Task: estimate the r2SCAN meta-GGA result for Na2InAlS4 (I-4).
Answer: density 2.69 g/cm³, decomposition energy (negative if stable) 19 meV/atom and E_coh 3.74 eV atom⁻¹

Q: What does r²SCAN+rVV10 give for Cs2PSe5 (101) (P-1)?
A: The ionization potential (IP) is 4.35 eV.

Q: What does r2SCAN meta-GGA give for AcHf2N3 (Immm)?
A: The net magnetic moment μ is 0.00 μ_B/atom.

Task: estimate the r²SCAN+U+rVV10 result for wolframite-type MnMoO4 (P2/c).
Answer: net magnetic moment μ 0.00 μ_B/atom

Q: What does r2SCAN meta-GGA give for K2Sb4O11 (C2/m)?
A: The max. principal κ_L (300 K, BTE, r2SCAN) is 1.09 W/m·K.

Q: What does r2SCAN meta-GGA give for Y5HfIr6 (Cmmm)?
A: The cell volume per atom is 19.5 A^3/atom.

Q: What does r2SCAN meta-GGA give for CaIr2Si2 (I4/mmm)?
A: The density is 9.58 g/cm³, the decomposition energy (negative if stable) is -115 meV/atom, the E_coh is 6.16 eV atom⁻¹ and the DOS at E_F is 0.25 per eV per atom.

Q: What does ensemble Monte Carlo (on r²SCAN's valleys corrected by HSE06, with an input set by hand) give for SrHg2Se2S (Cmc21) (bands: hse06, direction: fastest, kelvin: 300, field: 100, length: 50, deformation: 0.5) (remark: with an input chosen by hand, with imaginary phonons left out, with the atoms held under strain)?
A: The average electron velocity over the first 50 nm at 100 kV/cm is 1.75 10⁷ cm/s and the Monte Carlo electron mobility along the field is 210 cm² V⁻¹ s⁻¹.

Task: estimate the r²SCAN+rVV10 result for Ba3Ag2 (I4/mmm).
Answer: net magnetic moment μ 0.00 μ_B/atom

Q: What does r2SCAN meta-GGA give for La2ON (R-3m)?
A: The density is 7.19 g/cm³, the decomposition energy (negative if stable) is -12 meV/atom, the E_coh is 6.25 eV atom⁻¹ and the DOS at E_F is 0.30 per eV per atom.

Q: What does HSE06 hybrid DFT give for Cu2HgGeTe2S2 (C2)?
A: The computed smallest direct gap is 0.64 eV.

Task: estimate the r2SCAN meta-GGA result for BaAs2O6 (P-31m).
Answer: density 5.22 g/cm³, decomposition energy (negative if stable) -48 meV/atom and E_coh 4.67 eV atom⁻¹